At the GGA-PBEsol level, the (100) GaAl2N2As surface (No. 119) (6.8 Å thick layer) shows a N(E) within ~0.2 eV of EF of 0.122 states/eV per atom.
According to PW91, the (110) In2AgSn surface (No. 123) (9.4 Å thick layer) has a N(E) within ~0.2 eV of EF of 0.565 states/eV per atom.
At the GGA-PBE level, Pt2GeSi (Pmn21) shows a N(E) within ~0.2 eV of EF of 0.225 states/eV per atom.
At the optB88-vdW level, a two-dimensional crystal of 1T-TiSe2 (layer count 3) shows a N(E) within ~0.2 eV of EF of 0.231 states/eV per atom.